Computed values

With RPBE, we obtain for CaSi (Cmcm, no. 63) (remark: not checked against measurements) a Schottky defect formation energy per formula unit, non-interacting defects of 2.46 eV, a formation energy of a well-separated antisite pair of 5.13 eV, an EFP(Ca) for a non-interacting vacancy and interstitial of 4.97 eV and an EFP(Si) for a non-interacting vacancy and interstitial of 3.58 eV.

Calculations on the B_Ge–Va_Si complex in zinc blende Si₀.₅Ge₀.₅ (an ordered alloy, net spin 2 μB at charge -1 and 1 μB at charge -2) with DD-r2SCAN (remark: the spin is unsure; the pair isn't bound at some charges; the carrier changes its orbital on the way; such barriers missed their lab check, and real ones can be far lower) yield a Marcus activation energy for electron capture by the defect in charge state -1 of 0.02 eV and a Marcus barrier for valence-band hole capture by the -2 charge state of 1.07 eV.

Calculations on a Cl atom (in ClMoO2; bonded to Mo, and to Ga of the surface) of the adsorbed product of the step MoO2Cl2 → MoO2Cl* + Cl* on bare GaN(10-10) (coverage 1.01 per nm²) with HSE06 ΔSCF on r2SCAN+rVV10 geometries (remark: not checked against measurements; the product may have lower forms) yield a Cl 2p3/2 XPS chemical shift referenced to the Cl atom bonded to Mo in the free MoO₂Cl₂ molecule of -2.56 eV.

With LDA, we obtain for polar orthorhombic (Pca21) ZrO2 with Y on 6.25% of the cation sites and compensating vacancies on 1.56% of the O sites ((001) film at 0% biaxial strain, one quasi-random Zr30Y2O63 cell, uniform polarization reversal through the tetragonal structure) (remark: the same calculation in r2SCAN+rVV10 missed its lab check; real films switch at far lower fields) an intrinsic coercive field for forward switching, from the steepest slope of the energy path of 7.4 MV/cm and an intrinsic coercive field from the maximum slope of the switching path, backward of 5.4 MV/cm.

With LDA, we obtain for the 8-formula-unit anatase TiO₂ cell containing 2 In_Ti and 1 oxygen vacancy (V_O) (lowest arrangement found, stress-free, space group P1, the ideal anatase cell's axes a ≤ b) (remark: not checked against measurements; the anatase cell is probably only metastable; the anatase cell is partly reconstructed) a lattice constant a of 3.486 Å, a cell length b of 3.672 Å, a cell length c of 10.683 Å, a V/Z of 33.09 Å3 and a max. cell-angle deviation from 90° of 14.0 degrees.

With transition-state theory on ωB97M-V//r2SCAN+rVV10, we obtain for the reaction O-H* + Ru(tmm)(CO)3 → O-Ru(CO)3(tmm·H)* (Ru(tmm)(CO)3 = tricarbonyl(trimethylenemethane)ruthenium) at a full inhibitor layer of acetylacetone (enol) (bound by Hacac + OH* → C5H7O2* + H2O; 2.0 per nm²), less one molecule per cell, on amorphous TiO2 with 4.1 OH per nm² (1.46 nm² cell, gas at 10 Pa) (remark: not checked against measurements; one patch of a glass that a learned potential made; the product can fall back, so it assumes a further step that takes 1 s; with estimated vibrations) a log10(r_net / s⁻¹) per site at 150 °C, competing reactions neglected of -7.2, a log10(r_net / s⁻¹) per site at 250 °C, competing reactions neglected of -8.5 and a log10(r_net / s⁻¹) per site at 350 °C, competing reactions neglected of -9.3.

Calculations on the gas-phase dissociative electron attachment e⁻ + BCl(NH3) → B(NH3) + Cl⁻ with PBE0-D3(BJ)//ωB97X-D3(BJ) (remark: not checked against measurements) yield a minimum energy thermochemically required for the reaction at 0 K of 1.36 eV.

With harmonic transition-state theory on r2SCAN+rVV10//rev-vdW-DF2, we obtain for the reaction CH2N* → HCN* + H* on Si-terminated TaSi2(10-12) (remark: the same calculation in rev-vdW-DF2 missed its lab check on barriers; the surface itself rearranges) a log₁₀ of the forward rate constant kf (s⁻¹) at 200 °C of -2.0, a log₁₀ of the forward rate constant kf (s⁻¹) at 300 °C of 0.7, a log₁₀ of the forward rate constant kf (s⁻¹) at 400 °C of 2.6 and a log10 of the reverse rate coefficient in s⁻¹ per surface site at 300 °C, for unit coverages of the reacting species of 1.8.